Computed values

LiInS2 [Pna21]; r2SCAN+rVV10; magnetic moment 0.0 μ_B/atom